{"formula": "Ga7AlAs8", "sg": "F-43m", "case": "H in an interstitial position (H_i), ordered alloy", "xc": "DFT (r2SCAN)", "hydrogen Bader net charge at a total defect charge of +1 [e]": -0.32, "hydrogen Bader net charge at a total defect charge of -1 [e]": -0.73}